Computed values

DFT (r2SCAN) run on Mg₄BiSbP₂O₁₂ (Amm2, no. 38) finished: enthalpy of mixing ΔH_mix from the Cmcm end members Mg₂BiPO₆ and Mg₂SbPO₆ = -2.077 meV atom⁻¹